Calculated properties

Within optB88-vdW, Y2ZnAl3 [P3m1, trigonal] (remark: doubtful: it includes the strain energy of another functional's geometry) is found to have a formation energy per atom of -0.56 eV/atom. Within optB88-vdW, BaSrSc2Te6 [Cm, monoclinic] is found to have a formation energy per atom of -1.32 eV/atom. Within PBEsol, MgHgZn2Te4 [Cm, monoclinic] is found to have a formation energy per atom of -0.42 eV/atom. Within r2SCAN, PdPtAgZn [I4/mmm] is found to have a formation energy per atom of -0.36 eV/atom. Cs4H4S2TeSe [Cm, monoclinic] was studied in PET-MAD-S 1.6 (machine-learned potential), where its formation energy per atom equals -0.84 eV/atom. ScYN2 [Pmmn, orthorhombic] was studied in WC (remark: doubtful: it includes the strain energy of another functional's geometry), where its formation energy per atom equals -1.93 eV/atom. SiGe3S8 [P1, triclinic] was studied in rVV10, where its formation energy per atom equals -0.50 eV/atom. Au7Ga [Fm-3m, cubic] was studied in r2SCAN+SOC, where its formation energy per atom equals -0.02 eV/atom. CdTa3B8 [P6/mmm, hexagonal] was studied in rev-vdW-DF2 (remark: doubtful: it includes the strain energy of another functional's geometry), where its formation energy per atom equals -0.40 eV/atom. Within LAK, MoAg [Amm2, orthorhombic] (remark: doubtful: it includes the strain energy of another functional's geometry) is found to have a formation energy per atom of 0.63 eV/atom. TaW2Ti2 [I4/mmm, tetragonal] was studied in r2SCAN+SOC, where its formation energy per atom equals 0.03 eV/atom. LaZr2Zn [P4/mmm] was studied in HSE06 (remark: doubtful: it includes the strain energy of another functional's geometry), where its formation energy per atom equals 0.01 eV/atom.